First-principles data

formula; theory; band gap calculated with the modified Becke–Johnson potential [eV]
wolframite-type gallium orthoniobate; mBJ; 4.14